Simulation summary

| compound | symmetry | case | functional | remark | phonon-limited resistivity at 300 K [μΩ cm] |
|---|---|---|---|---|---|
| Pd<sub>2</sub>ZrLaSb<sub>2</sub> | P-3m1 | - | r2SCAN meta-GGA | - | 161.4 |
| Pt<sub>6</sub>TiAl | P4/mmm | - | DFT (PBEsol) | - | 27.5 |
| PdV<sub>2</sub>N | R-3m | - | r2SCAN meta-GGA | - | 27.7 |
| Pt<sub>2</sub>Hf<sub>2</sub>Sr | I4/mmm | - | r2SCAN meta-GGA | - | 23.9 |
| MoTiC | P31m | - | DFT (PBEsol) | - | 91.0 |
| Hf4Si2CN | P-3m1 | - | r2SCAN meta-GGA | - | 23.3 |
| SnZrYC | P-3m1 | on the lattice of ScZrSnC | r2SCAN meta-GGA | doubtful | 30.2 |
| Ti2Ag2Cu2InAl | P-4m2 | - | r2SCAN meta-GGA | - | 24.9 |
| Pd5Al3 | Cmmm | - | DFT (PBEsol) | - | 12.3 |
| Mo4ZnSiC2 | P-6m2 | - | DFT (PBEsol) | - | 40.0 |
| Al<sub>3</sub>NbTi<sub>2</sub> | P-6m2 | - | DFT (PBEsol) | - | 58.8 |
| InTi<sub>3</sub> | P4/mmm | - | r2SCAN meta-GGA | - | 36.2 |